When a neutral Fe-on-S antisite (FeS) in eldfellite (NaFeS₂O₈) (pure-element reservoirs, 36-atom supercell) is calculated with hybrid DFT (HSE06) (remark: not the ground state; doubtful: it includes the strain energy of another functional's geometry), the E_form is 4.7 eV.
We ran PBEsol+SOC on Co₉Se₈ [I4/mmm, no. 139] and found that its density of electronic states g(E) within roughly 0.4 eV on either side of the Fermi level is 0.538 states/eV per atom.
We ran SOGGA on Y6Ir3Co2NiZn3 [Imm2] and found that its density of electronic states g(E) within roughly 0.4 eV on either side of the Fermi level is 0.698 states/eV per atom.
When the (112̄0) face of IrB₃ [P6₃/mmc, no. 194] (5.8 Å slab) is calculated with DFT (r2SCAN), the surface formation energy is 1.9 J m-2.
When a two-dimensional (2D) nanosheet of MnSnS₄ is calculated with hybrid DFT (HSE06), the calculated widest DOS gap near the Fermi level E_F is 1.088 eV, the calculated E_gap (HOMO-LUMO) is 1.088 eV and the largest on-site spin moment is 3.541 μB.
We ran AM05 on ordered AgGaSe₀.₅Te₁.₅ [C2, no. 5] and found that its atomic volume is 29 Å^3/atom.
When Al replacing Sn (AlSn) (next to 11 Ag and 1 Sn) in Ag₈Sn₃ [C2/m, no. 12] (1 out of 9) is calculated with vdW-DF (remark: doubtful: it includes the strain energy of another functional's geometry), the substitutional energy is -0.3 eV.
When the (110) surface of MgCuP [F-43m] (6.1 Å film) is calculated with hybrid DFT (HSE06), the mean distance to the closest neighbouring atom is 2.466 Å, the vertical distance between the film's topmost and bottommost nuclei is 4.326 Å and the shortest interatomic distance d_min is 2.407 Å.
When a neutral vacant Ir site (VIr) (next to 12 Ir) in Ir₇Al [Fm3̄m, no. 225] (Al-rich case, periodic cell with 32 atoms) is calculated with DFT-PBEsol (remark: doubtful), the E_form is 2.4 eV.
When the (010) surface of ZrMnGe [Pnma] (3.7 Å film) is calculated with SCAN+rVV10 (remark: doubtful: it includes the strain energy of another functional's geometry), the surface formation energy is 2.1 J m-2.
We ran DFT-PBEsol on Ag₄Al₃ [I4/mmm, no. 139] (remark: doubtful) and found that its density of electronic states g(E) within roughly 0.2 eV on either side of the Fermi level is 0.274 states/eV per atom.
When the (010) surface of sigma-Ni2P2O7 [P21/c] (14.7 Å film) is calculated with DFT-PBEsol (remark: not the ground state), the net magnetization is 0.4 μB/atom.